At the PBEsol on HSE06 geometries level, a substitutional technetium impurity at the gallium site in InGaZnO₄ (IGZO) (P2/m) (Ga and Zn ordered in rows, charge +3, spin 1/2, about Cs symmetry, nucleus: O with 1 Tc at 1.78 Å and 2 Zn at 2.12 Å, 1.78 Å from the atom with the most spin) shows an a_iso(¹⁷O) of -4.75 MHz, a ¹⁷O anisotropic HFCC A_aniso (A∥ = A_iso + 2A_aniso) of -23.2 MHz, a quadrupolar coupling constant χ of oxygen-17 of 5.45 MHz and a net unpaired spin inside the atomic Voronoi polyhedron of 0.139 electrons.
At the DFT-HSE06 level, a native aluminum interstitial (Al_{i}) in alpha-Al2O3 (charge -2, spin 1/2, about C3 symmetry, nucleus: O with 4 Al at 1.83 to 2.00 Å, 2.75 Å from the atom with the most spin, mean of 3 alike) (remark: the state is in doubt) shows an a_iso(¹⁷O) of -2.48 MHz, a ¹⁷O anisotropic HFCC A_aniso (A∥ = A_iso + 2A_aniso) of -0.62 MHz, a quadrupolar coupling constant χ of oxygen-17 of 3.25 MHz, an asymmetry parameter η of 0.48, a net unpaired spin inside the atomic Voronoi polyhedron of 0.003 electrons and a l = 1 component of the spin population in the atom's PAW sphere of 0.002 electrons.
According to DFT-HSE06, a hafnium–oxygen divacancy (V_{Hf}–V_{O}) in HfO2 (Pca21) (charge -1, spin 1/2, on the O site with 3 Hf at a mean 2.10 Å, about C1 symmetry, nucleus: O with 3 Hf at 2.09 to 2.10 Å, 2.71 Å from the atom with the most spin) (remark: this charge is never the stable one; the electron may be partly the host's own) has an a_iso(¹⁷O) of -5.32 MHz, a ¹⁷O anisotropic HFCC A_aniso (A∥ = A_iso + 2A_aniso) of -3.60 MHz, a quadrupolar coupling constant χ of oxygen-17 of 1.39 MHz, an asymmetry parameter η of 0.55, a net unpaired spin inside the atomic Voronoi polyhedron of 0.019 electrons and a PAW-sphere s spin population of the atom of 0.001 electrons.
At the DFT-HSE06 level, an arsenic–germanium defect pair (As_{Si}–Ge_{Si}) in α-quartz SiO2 (charge 0, spin 1/2, about C1 symmetry, nucleus: O with 2 Si at 1.60 Å, 4.22 Å from the atom with the most spin) (remark: this charge is never the stable one) shows an a_iso(¹⁷O) of -6.46 MHz, a ¹⁷O anisotropic HFCC A_aniso (A∥ = A_iso + 2A_aniso) of -2.01 MHz, a quadrupolar coupling constant χ of oxygen-17 of -5.05 MHz, an asymmetry parameter η of 0.35, a net unpaired spin inside the atomic Voronoi polyhedron of 0.011 electrons and a PAW-sphere s spin population of the atom of 0.001 electrons.
According to DFT-HSE06, lanthanum substituting for hafnium (La_{Hf}) in HfZrO4 (Pc) (polar orthorhombic phase, Hf and Zr in alternate (001) planes, charge +1, spin 1, about C1 symmetry, nucleus: O with 1 O at 2.08 Å, 1 Hf at 2.11 Å, 1 Zr at 2.12 Å and 1 La at 2.32 Å, 5.25 Å from the atom with the most spin) (remark: a lower, rearranged state exists; the defect's images may have set the spin's place) has an a_iso(¹⁷O) of -29.4 MHz, a ¹⁷O anisotropic HFCC A_aniso (A∥ = A_iso + 2A_aniso) of -43.8 MHz, a quadrupolar coupling constant χ of oxygen-17 of -9.09 MHz, an asymmetry parameter η of 0.36, a net unpaired spin inside the atomic Voronoi polyhedron of 0.535 electrons and a PAW-sphere s spin population of the atom of 0.011 electrons.